DFT results

We ran r2SCAN meta-GGA on the (11-20) face of Ti2SnN (titanium tin nitride) in P6_3/mmc (7.8 Å thick layer) and found that its work function is 3.68 eV. We ran PBEsol+D3(BJ) on the (100) face of In2BiO5 (indium bismuth oxide) in C2/c (10.3 Å thick layer) (remark: doubtful: the cell's symmetry or starting geometry may have kept it from a lower structure) and found that its work function is 5.61 eV. We ran r2SCAN meta-GGA on the (100) face of Rh-Co compound Rh4Co in C2/m (11.4 Å thick layer) (remark: doubtful) and found that its work function is 4.75 eV. When the (010) face of Sr-Ag-Al compound Sr2AgAl in P2_1/m (7.0 Å thick layer) is calculated with vdW-DF3-opt2, the work function is 3.02 eV. We ran GGA-PBEsol on the (001) face of Ca-Co-Ga compound Ca3Co4Ga2 in C2/m (7.7 Å thick layer) and found that its work function is 3.05 eV. When the (10-10) surface of CuPd6AuSn4 in P-3m1 (11.7 Å film) is calculated with r2SCAN meta-GGA, the work function is 4.63 eV. We ran r2SCAN meta-GGA on the (001) surface of Pd2InSb in P21/c (9.2 Å film) and found that its work function is 4.44 eV. We ran HISS on the (100) face of ScTi2PtN (scandium titanium platinum nitride) in I4/mcm (11.4 Å thick layer) and found that its work function is 3.09 eV. We ran HSE12 on the (001) face of rock salt chromium nitride in Fm-3m (6.1 Å thick layer) (remark: not the ground state; doubtful: this k-mesh is coarse for a metal) and found that its work function is 4.77 eV. We ran HSE06 hybrid DFT on the (10-10) face of In-Sn compound In2Sn7 in P-31m (14.8 Å thick layer) and found that its work function is 4.02 eV. We ran GGA-PBEsol on the (100) surface of Ti2Ga3 in P4/m (9.3 Å film) and found that its work function is 4.07 eV. When the (110) face of Ti-Mo-Au compound Ti2MoAu in Fm-3m (4.5 Å thick layer) is calculated with HSE06 hybrid DFT, the work function is 4.39 eV. When the (10-10) surface of TaMo5 in P-3m1 (3.9 Å film) is calculated with r2SCAN meta-GGA, the work function is 4.13 eV. When the (110) face of Mg-Hf-Zr-Zn compound MgHfZrZn in P4mm (8.7 Å thick layer) is calculated with r2SCAN meta-GGA, the work function is 3.73 eV. When the (010) face of Pd6AuSb2 (palladium gold antimonide) in C2/m (4.1 Å thick layer) is calculated with r2SCAN meta-GGA, the work function is 4.79 eV. We ran GGA-PBEsol on the (0001) face of D019 WIr3 in P6_3/mmc (6.6 Å thick layer) and found that its work function is 5.49 eV.